First-principles data

Calculations on a free-standing (011) slab of polar orthorhombic (Pca21) ZrO2 with 8 cation layers (polar axis c, with 5 H2O taken up on each face per 38 Å² cell) with r2SCAN+rVV10 (remark: not checked against measurements) yield an energy of the crystal that it was cut from relative to the bulk monoclinic (P21/c) phase of 34.8 meV per cation.